First-principles data

At the rev-vdW-DF2 level, the reaction CH3NCH2* → CH3N* + CH2* on Co/Si-terminated CoSi2(110) (remark: not checked against measurements) shows a ΔE_r (each adsorbed species calculated separately) of -0.74 eV. At the HSE06 level, interstitial Ta in Al7BN8 (Cm) (an ordered alloy) (remark: a lower state may be missing; the guest may have taken a host atom's site; this method missed its lab check on levels) shows an emission linewidth at 300 K for hole capture by the +2 charge state of 0.61 eV. At the r2SCAN level, one extra Mg atom in a BPSG network with three B and two P to every 14 Si (charge +1, mean over cells' lowest sites) (remark: the glass is a bond-switching model; charge or spin leaves the guest in some cells; an electronic state is unsure) shows a Bader effective charge of Mg, positive for electron loss of 1.79 e and a total spin magnetic moment of 1 μ_B. According to PBE0-D3(BJ)/SMD//B3LYP-D4, the reaction in water of the H₂PO₄⁻ anion with the silicon nitride model compound Si(OH)₃-NHSi(OH)₃ to break the Si–N bond (3 further explicit waters, etchant at 1 mol/L, associative path) (remark: this method missed its lab check; the change with temperature is unreliable; ωB97M-V's Si-N barriers are far below those from measured etch rates) has a log10 of the Eyring rate constant per bond (s⁻¹) at 80 °C and 1 M etchant of 3.6 and a log10 of the Eyring rate constant per bond (s⁻¹) at 160 °C and 1 M etchant of 4.0. At the detailed balance with unit sticking on r2SCAN+rVV10//rev-vdW-DF2 level, SiHCl₃ on Rh(100) (remark: the same calculation in rev-vdW-DF2 missed its lab check on binding energies; some starts fell apart, so it may be short-lived) shows a log10 k_des (s⁻¹) at 200 °C of 7.2, a log10 k_des (s⁻¹) at 300 °C of 8.7 and a log10 k_des (s⁻¹) at 400 °C of 9.6. According to r2SCAN, the recoil ejection of H from the surface of Si₀.₅Ge₀.₅(100)(2×1) with one H at each end of every dimer, after taking up 2.4 × 10¹⁴ HCl/cm² (kick along the outward normal to the H atom, which has 1 H-Ge bond to the surface and lies 1.84 Å below the highest atom, 1.22 nm² cell at 0 K) (remark: not checked against measurements) has an unrelaxed removal energy of neutral H (all atoms fixed) of 3.17 eV. At the r2SCAN ΔSCF on r2SCAN+rVV10 geometries level, an F atom (in C4F6; bonded to C, and to Ti of the surface; F-C 1.38 Å, F-surface Ti 2.46 Å) of reacted hexafluorobutadiene (rearranged) on bare anatase TiO2(101) (coverage 0.86 per nm²) (remark: not checked against measurements; other products may be lower) shows a shift in F 1s binding energy relative to F–C in gaseous C₄F₆ at 1.31 Å bond length of -1.35 eV, an initial-state part of the F 1s shift (relative to F bonded to C in gaseous C4F6, F-C 1.31 Å) of 0.12 eV and a final-state (screening) part of the F 1s shift (relative to F bonded to C in gaseous C4F6, F-C 1.31 Å) of -1.47 eV. At the harmonic transition-state theory on r2SCAN+rVV10//rev-vdW-DF2 level, MoCl₅* → MoCl₄* + Cl* on H-precovered, Si-terminated Mo₃Si(110) (14.8 H/nm²) (1.35 nm² cell) (remark: the same calculation in rev-vdW-DF2 missed its lab check on clean surfaces' barriers; the layer rearranges into a higher form than its reference, and a lower one may exist; a lower path, on which other bonds change too, may exist; may be too fast, as any rise to the separated fragments isn't counted) shows a log₁₀ of the forward rate constant k_f (s⁻¹) at 200 °C of 10.3, a log₁₀ of the forward rate constant k_f (s⁻¹) at 300 °C of 10.7 and a log₁₀ of the forward rate constant k_f (s⁻¹) at 400 °C of 11.0. At the r2SCAN level, the point defect Mn_Zr in monoclinic zirconia (P2₁/c, #14) (net spin 4 μB at charge +1 and 3 μB at charge 0) (remark: the spin is unsure; the host itself traps this carrier about as well; this method missed its lab check) shows an E(+1/0) - E_VBM of 0.02 eV and an E_CBM - E(+1/0) of 4.14 eV. According to r2SCAN, orthorhombic HfO₂ (Pca21, No. 29) with 12.5% of its cations replaced by La, one (001) cation plane being filled before the adjacent one is started, and 3.12% of its O sites left vacant to balance the charge (stress-free, Hf28La4O62 cell) (remark: not checked against measurements; the polar phase is strongly distorted) has an a-axis lattice constant of 5.265 Å, a unit-cell parameter b of 5.128 Å and a c-axis lattice parameter of 5.133 Å. At the r2SCAN on HSE06 geometries level, Ge on Si's site next to Te on Si's site in diamond cubic Si (Fd-3m) (charge +1, spin 1/2, about C3v symmetry, nucleus: Si with 4 Si at 2.35 to 2.36 Å, 5.73 Å from the atom with the most spin, mean of 3 alike) (remark: probably depends on the cell's size; sensitive to the k-mesh; the isotropic part lacks core polarization) shows a ²⁹Si isotropic hyperfine coupling constant of -17.4 MHz and an anisotropic part b of the silicon-29 hyperfine interaction (where A∥ = a + 2b) of -0.31 MHz. At the harmonic transition-state theory on r2SCAN+rVV10//rev-vdW-DF2 level, the reaction Al(CH3)2Cl* → Al(CH3)Cl* + CH3* on Al-terminated γ-TiAl(110) precovered with 17.5 Al per nm² (1.37 nm² cell) (remark: the same calculation in rev-vdW-DF2 missed its lab check on clean surfaces' barriers; an adsorbed state may be short-lived; the barrier may be too high, as the path starts above the reactants' lowest state; the slab's lower magnetic state isn't used; may be too fast, as any rise to the separated fragments isn't counted) shows a log₁₀ of the forward rate constant k_f (s⁻¹) at 200 °C of 6.5, a log₁₀ of the forward rate constant k_f (s⁻¹) at 300 °C of 7.4 and a log₁₀ of the forward rate constant k_f (s⁻¹) at 400 °C of 8.1. At the r2SCAN+rVV10 level, a surface Ti atom (bonded to 8 Si, and to O of the adsorbate; 0.2 Å above the adsorbate-free surface's top heavy atom) beside intact adsorbed MoOCl4 on clean C54-TiSi₂(001) (coverage 0.64 per nm²) (remark: the thin slab distorts; the surface is metastable, as it has a lower form; partly dissociated, with a bond stretched by over 18%; at best metastable, as a reacted form is lower) shows a shortest Ti–Si bond of 2.62 Å, a longest Ti–Si bond of 2.87 Å and a length of the Ti-O bond to the adsorbed species of 1.77 Å. At the r2SCAN on r2SCAN+rVV10 geometries level, the reaction Zr-O + HCl → Zr-Cl + H-O of one molecule with one Zr-O bond in amorphous phase of Zr₂Al₂O₇ (mean over 3 typical bonds) (remark: the same calculation in r2SCAN+rVV10 missed its lab check on reaction energies; a learned potential made the glass; the search is unsure in glasses with a metal; many such bonds gave no path; at some sites the attacked bond doesn't fully break; at some sites it includes a lasting rearrangement of the glass) shows a reaction energy ΔE referenced to the isolated molecule and the bare glass, negative if favorable of 2.42 eV. According to r2SCAN ΔSCF on r2SCAN+rVV10 geometries, an F atom (bonded to C, and to Mg of the surface; F-C 1.52 Å, F-surface Mg 2.08 Å) of intact adsorbed hexafluorobutadiene on clean MgO(100) (coverage 0.71 per nm²) (remark: its lab check passed, but had no case like this; at best metastable, as a reacted form is lower) has a F 1s core-level binding energy (CLBE, from the surface's pre-adsorption vacuum level, aligned to one measured peak) of 690.18 eV. According to RPBE//r2SCAN+rVV10, the reaction Mg (adatom) + Ga (top layer) → Mg (top layer) + Ga (adatom) (incorporation of an adatom) on GaAs(110) surface without adsorbates (1.35 nm² cell) (remark: not checked against measurements) has a ΔE of incorporation (negative = energetically favorable) of -0.35 eV. At the r2SCAN+rVV10 level, Al/V co-substituted Hf₀.₅Zr₀.₅O₂ (monoclinic, P21/c) with cation fractions of 9.38% and 9.38%, respectively (stress-free, one quasi-random Hf13Zr13Al3V3O64 cell) (remark: not checked against measurements) shows a Hill bulk modulus, B_H of 195 GPa and a polycrystalline shear modulus in the Hill approximation of 83 GPa. At the r2SCAN-D4//ωB97X-D3(BJ) level, the gas-phase dissociative ionization e⁻ + As(NEt2)2(OH) → As(NEt2)2⁺ + OH + 2 e⁻ (remark: not checked against measurements) shows a minimum energy thermochemically required for the reaction at 0 K of 9.08 eV. At the rev-vdW-DF2 level, SiH₃CH₃* → SiH₂CH₃* + H* on the Si-terminated tetragonal MoSi₂(112) surface with 4.0 N(CH₃)₂/nm² preadsorbed (1.24 nm² cell) (remark: this method missed its lab check on clean surfaces' barriers; the barrier may be too high, as the path starts above the reactants' lowest state; the saddle has no imaginary mode on a rigid slab; the barrier may be too low, as DFT didn't follow the whole path) shows an intrinsic activation energy of the surface step, from the adsorbed reactant of 1.03 eV, a reverse barrier height, E_b,rev, from products at infinite separation on the surface of 1.38 eV and an E_TS relative to the gas-phase reactant of 0.74 eV. At the HSE06-D3(BJ)//r2SCAN+rVV10 with a ωB97M-V cluster correction level, the etch step (*O)3SiF + HCl(g) + H2O(g) → (*O)2SiClF + *OH + H2O(g) (HCl breaking the Si-O back bond, with H2O as the proton's relay) on α-cristobalite SiO₂(101) surface with 4.9 single silanols/nm² (1.63 nm² cell) (remark: r2SCAN+rVV10 missed its lab check on barriers; a higher saddle may lie on the way) shows a barrier height relative to the separated reactants of 0.69 eV and a reverse activation energy relative to the adsorbed products of 0.40 eV. According to HSE06 ΔSCF on r2SCAN geometries, an O atom (neighbours Zn at 2.00 Å (which has 4 O), Zn at 2.01 Å (4 O), In at 2.14 Å (6 O), In at 2.34 Å (6 O)) in amorphous InGaZnO_x (In/Ga/Zn molar ratio 5/1/6) (defect-free, quenched sample 6) (remark: not checked against measurements; a learned potential made the glass) has an O 1s XPS binding energy shift vs. the mean over O atoms in the defect-free film of -0.05 eV. According to r2SCAN+rVV10//rev-vdW-DF2, Ir(acac)(CO)₂(a) → Ir(CH₃C(O)CC(CH₃)O)(CO)₂(a) + H(a) over Ir(111) with 7.4 nm⁻² of preadsorbed O (1.61 nm² cell, acac: acetylacetonate) (remark: the same calculation in rev-vdW-DF2 missed its lab check on clean surfaces' barriers; the barrier may be far too high, as the path may not begin at the reactant's lowest pose) has an intrinsic activation energy of the surface step, from the adsorbed reactant of 1.53 eV. According to G₀W₀@r2SCAN + r2SCAN+rVV10 relaxation energies, the point defect Au_Mo in α-molybdenum trioxide (Pnma, #62) (remark: spin-orbit coupling matters here, and is left out; less sure for a partly filled d or f shell; a charge may not be stable; the carriers may be the host's own; the host's gap is unsure; not converged with the cell's size; not checked against measurements) has an E(−3/−4) - E_VBM of 3.11 eV. According to HSE06, a Si dangling bond (backed by three Si, a centre of the Pb family) with added H near the interface of HfO2/SiO2 on Si(110) (0.9 Å into the Si from interface 1, the upper (110) face of Si against SiO2) (remark: one site in one model; a lower structure may be missing; this method missed its lab check) has a binding energy of H relative to a free H atom (positive if bound), charge state 0 before and after binding of 3.00 eV, a binding energy relative to an isolated H atom with the Fermi level at the Si valence band maximum (positive = bound) of 2.68 eV, an energy required to remove H as a free atom with E_F at the center of the Si bandgap of 3.00 eV and a hydrogen binding energy referenced to the free atom for a Fermi level at the silicon conduction band edge (positive when bound) of 3.00 eV. At the HSE06 level, Si on Ga's site with added H near the interface of pseudomorphic Al0.25Ga0.75N on GaN(0001) (4.2 Å into the Al0.25Ga0.75N from interface 1, the Ga face, (0001), of GaN against Al0.25Ga0.75N) (remark: one site in one model; the passivant doesn't stay bonded at the defect; its depth differs with its charge; this method missed its lab check) shows an ε(+2/0) − E_VBM, GaN of 2.44 eV. According to rev-vdW-DF2, an ordered monolayer of the thiol C4H10S (R-SH → RS* + ½ H2, R = butyl) on clean Al(111) (4.84 molecules per nm², 1 per cell) (remark: not checked against measurements) has a bare-surface work function Φ_0 of 4.29 eV. According to ωB97X-D3(BJ), gaseous Pt(OH)(Me-amd) (name: (N,N'-dimethylacetamidinato)(hydroxo)platinum) has a Pt–O separation of 1.916 Å, a shortest centre–ligand Pt–N bond distance of 1.990 Å, a longest Pt–N distance from the central atom to a ligand of 2.034 Å, a N-Pt-N bond angle of 63 deg, a N-Pt-O bond angle (min.) of 133 deg and a widest angle at platinum between Pt–N and Pt–O bonds of 164 deg. At the rev-vdW-DF2 level, the reaction MoH2Cp2* → MoH2(cyclo[CCHCHCHCH])(Cp)* + H* on Mo(321) precovered with 6.6 CO per nm² (1.67 nm² cell) (remark: this method missed its lab check on clean surfaces' barriers; the barrier may be too low, as DFT didn't follow the whole path; DFT didn't follow the whole path) shows an E_TS relative to the gas-phase reactant of -3.09 eV. At the HSE06 level, an O vacancy near the interface of HfO2 on GaN(0001) (0.8 Å into the amorphous HfO2 from interface 1, the Ga face, (0001), of GaN against HfO2, at a site bonded to 1 Ga + 2 Hf) (remark: one site in one model; one charge is only metastable; includes a wider rearrangement of the stack; not converged with the cell's size; this method missed its lab check) shows an ε(0/-1) − E_VBM, GaN of 4.39 eV, an E_C − E_t (0/-1, GaN) of -1.18 eV, a trap energy E_T − E_V for the 0/-1 transition, with respect to the a-HfO₂ valence band of 5.40 eV, a trap level (0/-1) below E_C of a-HfO₂ of 0.16 eV, an ε(0/-2) − E_VBM, GaN of 4.31 eV and an E_C − E_t (0/-2, GaN) of -1.10 eV. According to r2SCAN+rVV10 on r2SCAN geometries, (101̄1) cleavage of rhombohedral Bi (bismuth) (R3̄m, #166) (A7 structure, cut between atomic planes 2.01 Å apart) (remark: not checked against measurements) has an unrelaxed cleavage energy (total for both faces) of 1.489 J/m² and a maximum traction under rigid separation (estimated at the r2SCAN peak-traction opening) of 7.51 GPa. According to HSE06, the point defect Pt_Al in α-alumina (R3̄c, #167) (net spin 1 μB at charge +2 and 0 μB at charge +1) has an E(+2/+1) - E_VBM of 0.10 eV and an E_CBM - E(+2/+1) of 8.01 eV. According to HSE06, Rh on Cd's site in wurtzite CdS (P63mc) (remark: less sure for a partly filled d or f shell; a charge may not be stable) has an E(+2/+1) - E_VBM of 0.04 eV and an E_CBM - E(+2/+1) of 2.19 eV.